crystal & symmetry & functional & density of states within about 0.2 eV of the Fermi level [states/eV per atom] & shear modulus (Hill average) [GPa] & Young's modulus (Hill average) [GPa] & Poisson's ratio (Hill average) & longitudinal speed of sound in a polycrystal [km/s] & transverse speed of sound in a polycrystal [km/s] \\
\hline
TiMo8 & C2/m & GGA-PBEsol & 0.567 & 113.6 & 297.8 & 0.310 & 6.477 & 3.398 \\